DFT results

PBE+D3 gives ordered In0.5Ga0.5S (space group No. 160) a computed band gap of 0.95 eV. PBEsol gives the (11-20) facet of niccolite (nickel arsenide) (slab thickness = 5.4 Å) a work function of 4.87 eV.